Computed values

MgCuP (P6$_{3}$/mmc) by DFT (r2SCAN) → formation energy -0.46 eV per atom
HgZn$_{2}$SSe$_{2}$ (Cm) by DFT-PBEsol → formation energy -0.54 eV per atom